Simulation summary

Q: What does r2SCAN meta-GGA give for S substituting for O (S$_\text{O}$) in Fr$_{2}$WOCl$_{5}$ (space group I4mm) (1 of 4 replaced)?
A: The DOS within ~0.4 eV of E$_{F}$ is 0.321 states/eV per atom.

Q: What does r2SCAN meta-GGA give for the (11-20) surface of NaBC (space group P63/mmc) (5.6 Å film)?
A: The ionisation energy is 3.0 eV.